First-principles data

With evGW0@PBEsol, we obtain for SnGeO4 [Cmmm] (-2.4% biaxial strain in the (100) plane) a theoretical minimum vertical band gap of 3.695 eV.